First-principles data

## Ti2Cu3Ag3 in Pmm2
DFT-r2SCAN results
lattice parameter a: 4.479 Å
lattice parameter b: 5.703 Å
lattice constant c: 4.662 Å
D_calc: 8.507 g/cm³
average nearest-neighbor distance: 2.679 Å
smallest first-neighbour distance of titanium: 2.692 Å